Simulation summary

With HSE, we obtain for SnGe4Se4Te (R3m) a theoretical band gap of 0.4 eV. Calculations on In3Ga3As2Sb4 (Cm) with r2SCAN+SOC (remark: doubtful: it includes the strain energy of another functional's geometry) yield a heat of formation of -0.3 eV/atom. With GGA-PBEsol, we obtain for Al substituting for Ru in Sr2TiRuO6 (Fm-3m) (1 in 4) an electron spin polarization in an energy window around EF of -55.60 %, a net spin magnetisation per cell of 6.938 μ_B and a max. atomic spin moment ms of 1.258 μ_B. Calculations on a sheet of TaPtSe2Te2 (Pm) (1 layer) with DFT-LDA (remark: doubtful) yield a WF of 4.6 eV. Calculations on B_{Al}⁰ in Mg3AlB8 (P6/mmm) (48-atom supercell, referenced to the pure elements) with PET-MAD-S 1.6 (machine-learned potential) yield a ΔEf of 3.2 eV. With GGA-PBEsol, we obtain for an YCo4Sn2Ge4(100) slab (I-42m) (9.8 Å thick) a WF of 4.5 eV. Calculations on the (110) surface of Cs2TlMnCl6 (Fm-3m) (11.2 Å film) with HSE12s yield a max. atomic spin moment ms of 4.556 μ_B. With r²SCAN, we obtain for Ne_{i}⁰ in LiBaAlF6 (P312) (27-atom supercell, referenced to the pure elements) a ΔEf of 0.5 eV. Calculations on Fe_{Ni} in MnNiN2 (I-42d) (1 of 8 replaced) with HSE12 yield an average DOS within approximately ±0.4 eV of the Fermi level of 0.351 states/eV per atom. Calculations on a CoCu2Al4(001) slab (C2/m) (8.0 Å thick) with r2SCAN+rVV10 yield a surface energy per unit area of 1.3 J m-2. With r2SCAN+SOC, we obtain for Hf2MoPd (P4/mmm) an average DOS within approximately ±0.4 eV of the Fermi level of 0.647 states/eV per atom. Calculations on As substituting for Si in Sr3Pd7Si2 (C2/m) (1 in 6) with GGA-PBEsol yield an average DOS within approximately ±0.4 eV of the Fermi level of 0.400 states/eV per atom. With r²SCAN, we obtain for TaRu5 (C2/c) a length of lattice vector a of 8.200 Å, a lattice parameter b of 4.734 Å and a c-axis lattice parameter of 9.206 Å. With PBEsol+D3, we obtain for C_{N} (site 2 of 5) in In3Ga3N5As (P3m1) (1 of 20 replaced) (remark: doubtful: it includes the strain energy of another functional's geometry) a substitution energy E_sub of 2.7 eV. With GGA-PBEsol, we obtain for NbAsSe (Immm) an average DOS within approximately ±0.4 eV of the Fermi level of 0.668 states/eV per atom. With HSE, we obtain for P_{Sb}⁰ (site 1 of 4) in In2Al3PSb4 (Imm2) (simulation box of 50 atoms) a theoretical largest energy gap near the Fermi level of 0.985 eV and a theoretical energy gap between occupied and unoccupied states of 0.985 eV.